C2 N1 Ti6 Zr3 [C2/m] by vdW-DF3-opt2 (remark: doubtful: it includes the strain energy of another functional's geometry) → alloy formation enthalpy from the Cmmm parent compounds ZrTi2N and ZrTi2C -2.953 meV/atom